{"formula": "gaseous Pb(OH)2⁺", "case": "doublet, cation of: dihydroxolead", "xc": "ωB97X-D3(BJ)", "Pb–O distance (center to ligand) [Å]": 2.162, "∠O–Pb–O [°]": 61}